First-principles data

reaction in water of the H2F3⁻ anion with the silicon nitride model compound Si(NH2)F2-N(SiH3)2 to break the Si–N bond, 1 M etchant, 3 more waters treated explicitly, associative channel by ωB97M-V/SMD//B3LYP-D4 (remark: this method missed its lab check; the change with temperature is unreliable; ωB97M-V's Si-N barriers are far below those from measured etch rates) => overall free-energy barrier ΔG‡ (80 °C, largest climb from the reactants or any earlier minimum) 46.1 kJ/mol, log10 of the reaction rate per bond in 1/s from the Eyring equation at 80 °C with 1 M etchant 6.0
water-induced Si–Si bond scission in the SiH2(SiH3)-SiH3 cluster model of silicon in aqueous solution, adduct-free direct route in pure H₂O, 4 explicit waters in addition to the reactants by ωB97M-V/SMD//B3LYP-D4 (remark: this method missed its lab check; the change with temperature is unreliable) => overall free-energy barrier ΔG‡ (80 °C, largest climb from the reactants or any earlier minimum) 137.4 kJ/mol, log₁₀(k_TST/s⁻¹) per bond (pure H₂O, 80 °C) -7.4, overall free-energy barrier ΔG‡ (160 °C, largest climb from the reactants or any earlier minimum) 151.1 kJ/mol, log₁₀(k_TST/s⁻¹) per bond (pure H₂O, 160 °C) -5.3